Simulation summary

| Formula | Case | Method | Remark | Result |
|---|---|---|---|---|
| reaction SiH2SiH2* → 2 SiH2* on Si-terminated ZrSi2(021) (axes c < a < b) | - | rev-vdW-DF2 | a much lower path may exist | silicon–silicon distance in the transition structure (bond being broken) 2.44 angstrom; ν_imag of the transition state (magnitude, slab frozen) 91 cm^-1; Q_ads^TS (Bader, net) -0.27 e; ΔE_ZPE‡ for the forward reaction -0.04 eV |
| reaction Si2Cl6* → 2 SiCl3* on Si-terminated tetragonal MoSi2(112) precovered with 3.0 (Cp) per nm² | 1.65 nm² surface supercell | rev-vdW-DF2 | the surface itself rearranges; the layer rearranges into a higher form than its reference, and a lower one may exist; the search may have missed a lower arrangement of the layer; DFT didn't follow the whole path; further bonds break past the saddle | silicon–silicon distance in the transition structure (bond being broken) 2.85 angstrom; ν_imag of the transition state (magnitude, slab frozen) 46 cm^-1; Q_ads^TS (Bader, net) -1.05 e; ΔE_ZPE‡ for the forward reaction -0.05 eV |
| Si₃H₈* → SiH₃SiH₂* + SiH₃* step on Si-terminated C54 TiSi₂(111) at a CH₃CH(CH₃)O pre-coverage of 4.4 nm⁻² | 1.36 nm² surface supercell | rev-vdW-DF2 | the layer has a lower arrangement that the search missed; the saddle has no imaginary mode on a rigid slab; the surface itself rearranges; counts from the reactant's rearranged layer; the top may be too high, as its layer is in a higher form than the reactant's; the search may have missed a lower arrangement of the layer | silicon–silicon distance in the transition structure (bond being broken) 2.98 angstrom; Q_ads^TS (Bader, net) -0.36 e; ΔE_ZPE‡ for the forward reaction 0.02 eV |
| reaction Si2Cl6* → 2 SiCl3* on Si-terminated PtSi(011) (axes b < a < c) precovered with 5.7 Cl per nm² | 1.58 nm² surface supercell | rev-vdW-DF2 | the layer rearranges into a higher form than its reference, and a lower one may exist; a lower path, on which other bonds change too, may exist | silicon–silicon distance in the transition structure (bond being broken) 2.97 angstrom; ν_imag of the transition state (magnitude, slab frozen) 62 cm^-1; Q_ads^TS (Bader, net) -0.42 e; ΔE_ZPE‡ for the forward reaction -0.04 eV |